Q: What does PBE+D3(BJ) give for wurtzite InSb (space group P63mc) (+2.25% shear strain between [0001] and [11-20])?
A: The min. optical phonon freq. at Γ (imag. as negative) is 21.39 1/cm.

Task: estimate the r2SCAN result for 4H-germanium carbide (space group No. 186).
Answer: min. optical phonon freq. at Γ (imag. as negative) 122.6 1/cm

Task: estimate the optB88-vdW result for In₂PAs (space group No. 115).
Answer: min. optical phonon freq. at Γ (imag. as negative) 53.38 1/cm

Task: estimate the AM05 result for Al₄SbP₃ (space group No. 215) (+2% uniaxial strain along [001], other dimensions held).
Answer: min. optical phonon freq. at Γ (imag. as negative) 100.5 1/cm

Q: What does PBEsol give for silicon carbide (SiC) (space group No. 51)?
A: The min. optical phonon freq. at Γ (imag. as negative) is 276.8 1/cm.

Task: estimate the PET-MAD-S 1.6 (machine-learned potential) result for ZrSnSe₄ (space group No. 115).
Answer: min. optical phonon freq. at Γ (imag. as negative) 46.73 1/cm

Q: What does PBE give for Hg₄STe₃ (space group No. 115)?
A: The min. optical phonon freq. at Γ (imag. as negative) is 11.52 1/cm.

Task: estimate the PET-MAD-S 1.6 (machine-learned potential) result for Sc3AlN4 (space group I4/mmm) (+1% biaxial strain in the (001) plane, other dimensions held).
Answer: min. optical phonon freq. at Γ (imag. as negative) -107.7 1/cm

Task: estimate the PET-OMat-S (machine-learned potential) result for CdFeO₂ (space group No. 123).
Answer: min. optical phonon freq. at Γ (imag. as negative) 111.0 1/cm

Task: estimate the MACE-MPA-0 (machine-learned potential) result for MgZnO₂ (space group No. 156) (+1% biaxial strain in the (11-20) plane).
Answer: min. optical phonon freq. at Γ (imag. as negative) 126.3 1/cm

Q: What does PET-OMat-S (machine-learned potential) give for TiCrSe₂ (space group No. 164)?
A: The min. optical phonon freq. at Γ (imag. as negative) is 158.8 1/cm.

Task: estimate the SevenNet-l3i5 (machine-learned potential) result for Al₂AsSb (space group No. 115).
Answer: min. optical phonon freq. at Γ (imag. as negative) 83.11 1/cm

Task: estimate the PBEsol result for Sc3InAl2N6 (space group P3m1).
Answer: min. optical phonon freq. at Γ (imag. as negative) 92.50 1/cm and average ε∞ 9.098

Q: What does PET-OMat-S (machine-learned potential) give for MgMnTe₂ (space group No. 160) (remark: not the ground state)?
A: The min. optical phonon freq. at Γ (imag. as negative) is 36.16 1/cm.

Q: What does PBEsol give for zinc(II) sulfide (ZnS) (space group No. 160)?
A: The min. optical phonon freq. at Γ (imag. as negative) is 55.23 1/cm.

Task: estimate the PET-OMAD-S (machine-learned potential) result for ZrMg (space group No. 123) (on the lattice of PdMg).
Answer: min. optical phonon freq. at Γ (imag. as negative) 375.1 1/cm